Computed values

formula & system & theory & remark & solute-to-nearest-Al distance for the Zr solute [Å] & solute-to-nearest-Cu distance for the Zr solute [Å] & Voronoi volume of the Zr solute [Å3] \\
\hline
Zr substituting for Al at the (101)[010] symmetric tilt grain boundary in θ-CuAl2 & most stable site, one solute atom per 0.92 nm² & r2SCAN & a lower structure of the clean boundary exists & 2.81 & 2.84 & 18.3 \\